First-principles data

Crystal  Space group  Theory  Remark  Result
BaNi2O3  Cmmm  PBEsol  -  net magnetization 0.08 μB per atom
AlAg  Pmma  HSE06  doubtful  mean Fermi speed 8.976 10⁵ m/s